CuAu-ordered CuInS2 [P-4m2], +2% uniaxial strain along [100], other dimensions held; PBEsol; energy relative to the unstrained cell: 2.876 meV/atom; uniaxial stress, positive in tension: 2.385 GPa